Calculated properties

Within r2SCAN, ZrSi2O6 (space group C222) (at 6 GPa) is found to have a mean electron mass of 0.60 m_e.

ZrTiN2O (space group Cm) was studied in PBE, where its mean electron mass equals 1.18 m_e.

Within LDA, Sc3InN4 (space group Cmmm) (under biaxial strain of -2.4% in the (001) plane) is found to have a mean electron mass of 0.25 m_e.

Within WC, tetragonal WO3 (space group P4/ncc) is found to have a mean electron mass of 0.25 m_e. When WO3 (P21/c) is measured, the electron mass is 0.9 m_e (298 K, approximate value).

Within LDA, TiGeSi2N4O2 (space group P1) (+2% uniaxial strain along [010]) (remark: doubtful) is found to have a mean electron mass of 1.37 m_e.

Within PBE, hexagonal BN is found to have a mean electron mass of 0.52 m_e.

Within GFN1-xTB (tight binding), SnSi4C5 (space group I-4m2) is found to have a mean electron mass of 0.44 m_e.

HfO2 (space group Pca21) (+1.6% uniaxial strain along [010]) was studied in rev-vdW-DF2, where its mean electron mass equals 1.82 m_e.